Computed values

At the harmonic transition-state theory on RPBE//rev-vdW-DF2 level, the reaction Ti(CH3C(CH2)CH3)I3* → TiI3* + CH3C(CH2)CH3* on Al-terminated γ-TiAl(110) (remark: may include the slab's own magnetism; only an estimate, as no saddle converged) shows a base-10 logarithm of the forward reaction rate constant in s⁻¹ at 200 °C of 13.0, a base-10 logarithm of the forward reaction rate constant in s⁻¹ at 300 °C of 13.1, a base-10 logarithm of the forward reaction rate constant in s⁻¹ at 400 °C of 13.1 and a log10 of the backward rate constant in site⁻¹ s⁻¹ at 300 °C and unit coverages of 4.3.
At the a collision-limit estimate on CCSD(T)//PBE0-D3(BJ) level, the gas-phase reaction GeH2(NMe3) → GeH2 + NMe3 (remark: not checked against measurements) shows an upper-limit estimate of log10(k∞ / s⁻¹) at T = 200 °C of 4.3, an upper-limit estimate of log10(k∞ / s⁻¹) at T = 300 °C of 6.6 and an upper-limit estimate of log10(k∞ / s⁻¹) at T = 400 °C of 8.1.